Computed values

Compound, Symmetry, Case, Functional, Remark, Result, expt.
Y3CuAg2Al3, P-62m, -, PBEsol, -, N(E) within ~0.2 eV of E_F 0.543 states/eV per atom, -
Au3Cu2, R-3m, -, vdW-DF3-opt1, -, N(E) within ~0.2 eV of E_F 0.295 states/eV per atom, -
LaB6, Pm-3m, -, PBEsol, -, N(E) within ~0.2 eV of E_F 0.128 states/eV per atom; Hill shear modulus 134.1 GPa; Hill-averaged Young's modulus 322.5 GPa; C11 489.5 GPa; C12 26.37 GPa; C44 91.46 GPa, "Young's modulus 479 GPa (CaB6 type), C11 474 GPa (single crystal, 200 K, ultrasonic), C12 18.2 GPa (single crystal, 300 K, sound velocity), C44 90.1 GPa (single crystal, 300 K, sound velocity)"
Hf2Zr3N4, P-3m1, at 6 GPa, rSCAN, doubtful, N(E) within ~0.2 eV of E_F 0.380 states/eV per atom, -
Fe3PtO, Pm-3m, spins parallel, vdW-DF2, -, N(E) within ~0.2 eV of E_F 1.015 states/eV per atom; spin polarization ratio near the Fermi energy -73.74 %; largest single-site spin moment (m_max) 2.600 μ_B, -
InTe2, P-3m1, +0.5% biaxial strain in the (10-10) plane, HSE06, -, N(E) within ~0.2 eV of E_F 0.507 states/eV per atom; average band velocity magnitude at E_F 8.140 10⁵ m/s, -
Fe3Pd, Cmmm, -, SCAN, -, N(E) within ~0.2 eV of E_F 0.673 states/eV per atom; average band velocity magnitude at E_F 4.217 10⁵ m/s; spin polarization ratio near the Fermi energy -58.66 %; largest single-site spin moment (m_max) 2.928 μ_B, -
Sc3Ir2Hg3, P-62m, -, r2SCAN+SOC, -, N(E) within ~0.2 eV of E_F 0.576 states/eV per atom, -